Within r2SCAN, Si migration by the vacancy mechanism in Ni2Al3 in P-3m1 (on Ni's site, paired with a vacancy of Ni) is found to have a magnetic moment of Si (at the transition state) of 0 μB, a relaxation volume (at the transition state) of 6.6 Å³, a shortest Si-Al distance (at the transition state) of 2.50 Å and a shortest Si-Ni distance (at the transition state) of 2.53 Å.